Calculations on a free-standing (111) film of 5 cation layers cut from cubic (Fm-3m) ZrO2 (with 4 H2O taken up on each face per 45 Å² cell) with r2SCAN+rVV10 (remark: not checked against measurements; the film left that phase as it relaxed, and what it became depends on the search; sensitive to the arrangement of H) yield an absolute electrostatic potential energy difference between the vacuum regions on either side of the slab of 0.00 eV.
With PBE0-D3(BJ)//ωB97X-D3(BJ), we obtain for the gas-phase EI fragmentation pathway GeHI + e⁻ → GeH + I⁺ + 2e⁻ (remark: not checked against measurements) a thermodynamic energy threshold E_thr at 0 K of 13.24 eV.
With r2SCAN+rVV10, we obtain for the reaction P (second layer) + Si (top layer) → P (top layer) + Si (second layer) (direct exchange between the top two layers; the two bonded atoms swap places directly, with no adatom or vacancy to help) on 2×1-reconstructed clean Si(001) surface at −3.0% biaxial in-plane strain (surface supercell of 2.22 nm²) a ZPE contribution to the activation energy of -0.04 eV and a change in zero-point energy on reaction of 0.01 eV.
With r2SCAN-D4/SMD//B3LYP-D4 with no outer waters, we obtain for the reaction [RuF2(H2O)4]⁺ + F⁻ ⇌ [RuF3(H2O)3] + H2O in aqueous solution (remark: the same calculation in ωB97M-V/SMD missed its lab check; the method's mean absolute error on like measurements is 8.8 log units) a log₁₀ K_bind (25 °C) of 15.6.
Calculations on MnP-type WP (r2SCAN cell and atomic positions, with c > a > b) with DFT-PBEsol yield a specific Sharvin conductance, (001) plane of 0.331 ×10¹⁵ S/m², a specific Sharvin conductance, (100) plane of 0.533 ×10¹⁵ S/m², a specific Sharvin conductance, (010) plane of 0.464 ×10¹⁵ S/m², a specific Sharvin conductance, (110) plane of 0.488 ×10¹⁵ S/m², a specific Sharvin conductance, (101) plane of 0.461 ×10¹⁵ S/m² and a specific Sharvin conductance, (011) plane of 0.450 ×10¹⁵ S/m².
With transition-state theory on r2SCAN+rVV10, we obtain for one NH3 molecule in amorphous SiO2 (low density) (closest guest–host pair H···O at 2.24 Å, in one cell's bottleneck, bounded by a ring of 9 Si plus 9 O and centred 2.58 Å from the nearest atom of the glass without the guest) (remark: not checked against measurements; the glass is a bond-switching model; uncertain by an order of magnitude or more; a real film may be far more permeable) a cell-specific log10 permeability (mol/(m s Pa), dilute gas, T = 200 °C) of -13.6, a cell-specific log10 permeability (mol/(m s Pa), dilute gas, T = 400 °C) of -13.8 and a cell-specific log10 permeability (mol/(m s Pa), dilute gas, T = 900 °C) of -13.8.
With optB88-vdW//rev-vdW-DF2, we obtain for the reaction CHCHCCH* → CHCHCC* + H* on Co/Si-terminated CoSi2(110) (remark: not checked against measurements) an energy of reaction with all species adsorbed separately of 0.98 eV.
With PBEsol ΔSCF on r2SCAN+rVV10 geometries, we obtain for a C atom (bonded to 3 H and Al; one of 2 alike) of intact adsorbed AlHMe2 on bare Cu(111) slab (at a coverage of 1.14/nm²) (remark: not checked against measurements) a core-level C 1s binding-energy shift (relative to C bonded to 3 H and Al in gaseous AlHMe2, after adding the adsorbate-free surface's work function) of -1.90 eV.
Calculations on Mo(OH)N* decomposition to MoON* + H* over Mo/N-terminated β-Mo2N(001) with harmonic transition-state theory on optB88-vdW//rev-vdW-DF2 (remark: the same calculation in rev-vdW-DF2 missed its lab check on barriers) yield a log10 of the rate constant of the forward reaction in s⁻¹ at 200 °C of 1.6, a log10 of the rate constant of the forward reaction in s⁻¹ at 300 °C of 3.6, a log10 of the rate constant of the forward reaction in s⁻¹ at 400 °C of 5.0 and a log10(k_rev/s⁻¹) at 300 °C, per site at unit coverages of 0.8.
With PBEsol ΔSCF on r2SCAN geometries, we obtain for interstitial O in monoclinic ZnGaInO4 (P2/m, #10) (Ga and Zn ordered in rows, charge -2, atom: O with 1 Ga at 1.87 Å, 3 Zn at 1.97 to 2.19 Å and 1 O at 2.42 Å, part of the defect) (remark: such values missed their lab check) a ΔEB(O 1s) relative to the perfect-crystal O site average of -2.03 eV.
Calculations on a Cr substitutional on Ga in zincblende GaP (F-43m, #216) with DFT-HSE06 (remark: this method missed its lab check on levels) yield a luminescence band width at 300 K for capture of an electron by the defect with charge 0 of 0.24 eV.
Calculations on the product complex of the gas-phase abstraction MoOCl3 + H → MoOCl2 + HCl (triplet) with ωB97X-D3(BJ) yield a relative entropy at 298 K and 1 bar (vs. separated reactants) of -83.5 J/(mol K), a Hirshfeld charge of the first reactant fragment of -0.16 e and a net spin population on the first reactant fragment of 1.99.
Calculations on the etch step (*Si)(*SiH)2SiH + CF2(g) → (*Si)(*SiH)SiH-CF2-*SiH (CF2 inserting into the Si-Si chain bond) on Si(110):H (1 H per top Si) (in-plane cell area of 1.25 nm²) with HSE06-D3(BJ)//r2SCAN+rVV10 with a CCSD(T) cluster correction (remark: not checked against measurements) yield an initial-state adsorption energy Ead (negative for binding) of -0.12 eV and a reaction energy from separated reactants to product of -1.36 eV.
Calculations on the aqueous cleavage of the Si-H bond of SiH(SiH3)2-H (a cluster model of silicon) by water (helped by F⁻) (associative pathway, 3 additional explicit waters, etchant concentration 1 mol/L) with LC-ωPBE-D3(BJ)/SMD//B3LYP-D4 (remark: this method missed its lab check) yield a G(reactant complex) − G(separated reactants) at 25 °C of 31.4 kJ mol⁻¹, a G_rel of the 1st TS (Si–O formation with 2-fold H transfer, 25 °C, separated reactants as reference) of 101.0 kJ mol⁻¹, a relative Gibbs energy of the intermediate adduct (25 °C, separated reactants taken as zero) of 103.4 kJ mol⁻¹, a G_rel of TS2 (Si-H scission, 2 H transfers, T = 25 °C, isolated reactants as zero) of 114.7 kJ mol⁻¹ and a Gibbs free energy change from the separated reactants to the product complex at 25 °C of -19.7 kJ mol⁻¹.
With optB86b-vdW, we obtain for a parallel bilayer of MoS2 sliding from AbA BcB to AbA CaC stacking (at +4% biaxial strain, sites lettered from the bottom, anions in capitals) (remark: not checked against measurements; sensitive to the choice of valence shells) a Frenkel-Kontorova shear soliton energy of 0.872 eV/nm, a FK-model line energy of a tensile stacking boundary of 1.419 eV/nm and a domain wall (DW) width (tensile type, Frenkel-Kontorova estimate) of 5.50 nm.
With r2SCAN+rVV10 on rev-vdW-DF2 geometries, we obtain for an ordered monolayer of the phosphonic acid C4H11O3P (R-PO(OH)2 → RPO3H* + ½ H2, R = butyl) on adsorbate-free Co(0001) surface (4.76 molecules/nm², 1 per cell) (remark: not checked against measurements; uncertain by about 0.2 μB) a FM slab spin moment difference, coated minus uncoated of 0.3 μB per molecule.
With optB88-vdW//rev-vdW-DF2, we obtain for the reaction B2* → 2 B* on Al-terminated RuAl(100) (remark: not checked against measurements) an energy of reaction with all species adsorbed separately of 1.30 eV.
Calculations on the reaction Si-CH3 + H2 → Si-H + CH4 of one molecule with one Si-CH3 bond in organosilicate glass (SiCOH) with two methyl groups to three Si (modelled as Si27C18O45H54) (at one 1.84 Å bond picked for a low product, with the attacked Si bonded to 3 O and 1 C, and the leaving C to 3 H and 1 Si at angles of 107°, 112° and 113° to the bond) with PBE0-D3(BJ) on r2SCAN+rVV10 geometries (remark: the same calculation in r2SCAN+rVV10 missed its lab check on reaction energies; the glass is a bond-switching model) yield a final-state energy relative to the free reactant molecule and pristine glass (by-product in the gas phase, negative if exoergic) of -0.20 eV.
With scalar-relativistic ωB97M-V, we obtain for a neutral H atom interacting with a neutral Lu atom in vacuum (lowest electronic state found, relative to the separated-atom limit) (remark: not checked against measurements) an interaction energy at a separation of 0.7 Å of 40.78 eV, an interaction energy at a separation of 0.8 Å of 24.53 eV, an interaction energy at a separation of 0.9 Å of 14.88 eV, an interaction energy at a separation of 1 Å of 8.802 eV, an interaction energy at a separation of 1.1 Å of 4.769 eV and an interaction energy at a separation of 1.2 Å of 2.003 eV.
With DFT-r2SCAN, we obtain for an O vacancy near the interface of amorphous SiO2 on amorphous InGaZnO4 (model 2) (5.7 Å into the amorphous SiO2 from interface 2, at a site bonded to 2 Si, Fermi level at the VBM of amorphous InGaZnO4, against O2 molecules) (remark: one site in one model; not checked against measurements) a ΔHf (q = +2) of 2.43 eV and a ΔHf (q = 0) of 5.93 eV.
With ωB97M-V//ωB97X-D3(BJ), we obtain for gaseous MoOCl(OiPr)⁺ (cation of: chloro(isopropoxo)oxomolybdenum) a ground-state spin multiplicity (2S + 1) of 2.
With PBEsol + Boltzmann transport with a constant mean free path, we obtain for cubic AlPdLi2 (F-43m, #216) (structure optimized with r2SCAN) (remark: not checked against measurements) a Δρ⊥/ρ0 (orbital, averaged over three axes, Bλ = 100 T·nm) of 0.44 %, a Δρ⊥/ρ0 (orbital, averaged over three axes, Bλ = 1000 T·nm) of 18 %, a longitudinal orbital magnetoresistance Δρ/ρ at Bℓ = 100 T nm, averaged over three axes of 0.18 % and a longitudinal orbital magnetoresistance Δρ/ρ at Bℓ = 1000 T nm, averaged over three axes of 6.2 %.
With transition-state theory on r2SCAN+rVV10 with PBEsol's prefactor, we obtain for one Cu atom adsorbed on two epitaxial Cu monolayers constrained to the in-plane lattice of their Rh(111) substrate (remark: not checked against measurements; the program warned about an electronic state; the slab's magnetism may be an artefact; the added element's arrangement is assumed; only a scale, as the barrier is under 3 kT) a surface-diffusion hop rate per path, lowest-barrier direction, 25 °C of 2.8e+11 s⁻¹, a surface-diffusion hop rate per path, lowest-barrier direction, 100 °C of 4.2e+11 s⁻¹, a surface-diffusion hop rate per path, lowest-barrier direction, 250 °C of 6.7e+11 s⁻¹ and a surface-diffusion hop rate per path, lowest-barrier direction, 400 °C of 8.7e+11 s⁻¹.
With DFT-r2SCAN, we obtain for an O atom (bonded to 1 In, 2 Ga and 1 Zn; 3.49 Å from the defect) at interstitial H (charge -1; as a hydroxyl; nearest metals In at 2.5 Å, In at 2.7 Å, Ga at 2.8 Å, In at 2.8 Å and In at 2.9 Å) in a-InGaZnO (In:Ga:Zn = 2:2:1) (remark: such values missed their lab check; a learned potential made the glass; metals trap two of the electrons, and in HSE06 such forms are almost never as stable as charge +1) a ¹⁷O C_Q of 2.09 MHz and an electric-field-gradient (EFG) asymmetry η of 0.79.
Calculations on the gas-phase dissociative ionization e⁻ + SiF(OMe)3 → SiF(OMe)2⁺ + OCH3 + 2 e⁻ with r2SCAN-D4//ωB97X-D3(BJ) (remark: not checked against measurements) yield a thermodynamic energy threshold E_thr at 0 K of 11.99 eV.
Calculations on an O atom (bonded to 3 In at 2.06 to 2.09 Å) in a-InGaZnO (In:Ga:Zn = 10:1:1) (no defects, quench #3) with DFT-r2SCAN (remark: such values missed their lab check; a learned potential made the glass) yield a ¹⁷O C_Q of 4.76 MHz and an electric-field-gradient (EFG) asymmetry η of 0.67.
With RPBE, we obtain for the Σ27 (552)[1-10] symmetric tilt grain boundary in fcc Ir (remark: not checked against measurements) a work of separation per unit area of 3.58 J m-2.
With r2SCAN-D4/SMD//B3LYP-D4, we obtain for Si–O bond cleavage in Si(OH)2F-OSi(OH)3 (SiO2 cluster model) by two HF molecules in aqueous solution (3 more waters included explicitly, 1 mol dm⁻³ etchant with its components already associated, proceeds associatively) (remark: this method missed its lab check; the change with temperature is unreliable) a log10 of the per-bond transition state theory rate in s⁻¹ at 80 °C with 1 M preformed etchant complex of 6.5.
Calculations on the gas-phase ion-pair formation e⁻ + BCl2(dmp) → BCl(dmp)⁺ + Cl⁻ + e⁻ (dmp: 3-dimethylaminopropyl) with r2SCAN-D4//ωB97X-D3(BJ) (remark: not checked against measurements) yield a thermodynamic energy threshold E_thr at 0 K of 6.05 eV.
With DFT-PBEsol, we obtain for the tetragonal (P42/nmc) phase of ZrO2 doped with Fe on 18.8% of cation sites, with 4.69% of the O sites vacant for charge compensation (fully relaxed, single Zr26Fe6O61 SQS) (remark: not checked against measurements; the tetragonal cell is distorted, and is tetragonal only on average) a direction-averaged optical permittivity of 5.99.
Calculations on the reaction PH* → H* + P* on Ru(0001) with optB88-vdW//rev-vdW-DF2 (remark: the same calculation in rev-vdW-DF2 missed its lab check) yield an energy barrier for the surface reaction from the adsorbed initial state of 0.14 eV.
Calculations on a Zn atom (neighbours O at 1.92, 1.95 and 1.99 Å; H at 1.71 Å; nearest metal In at 3.21 Å; 1.71 Å from the defect) at interstitial H (charge -1; as H on metal; nearest metals Zn at 1.7 Å, In at 1.9 Å, In at 2.9 Å, Zn at 3.1 Å and In at 3.5 Å) in a-InGaZnO (In:Ga:Zn = 5:1:3) with HSE06 ΔSCF on r2SCAN geometries (remark: not checked against measurements; a learned potential made the glass; usually not the lowest form at this charge; includes a lasting rearrangement of the glass; without the cell's charged background, about 0.2 eV higher per unit of positive charge) yield a Zn 2p chemical shift in binding energy, referenced to the average of all Zn sites in the defect-free film of -0.10 eV.